Computed values

* CO/NaF(001): PySCF (PBE0-D3 in an embedded cluster) binding energy E_bind 0.102 eV